Calculated properties

| compound | space group | functional | Li-site bond length averaged over the 2 nearest neighbours [Å] |
|---|---|---|---|
| FeLiSrO3 | P2/m | PBEsol | 1.880 |
| Li2InGaO4 | P2/m | PBEsol | 2.184 |
| Li5In3O4 | C2/m | PBEsol | 1.855 |
| AlCo2LiO4 | C2/m | PBEsol | 2.005 |
| Li2PbO2 | C2/c | r2SCAN | 1.880 |